Computed values

## amorphous InGaZnO4 (a-InGaZnO4), In atom (bonded to 5 O; 3.05 Å from the defect) at interstitial H (charge +1; as a hydroxyl; nearest metals Ga at 2.5 Å, Zn at 2.5 Å, Zn at 2.7 Å, Ga at 2.8 Å and Ga at 3.0 Å)
LAK on r2SCAN geometries results
remark: such values missed their lab check, which had only other elements; a learned potential made the glass; includes a lasting rearrangement of the glass
quadrupole coupling C_Q of ¹¹⁵In: 118 MHz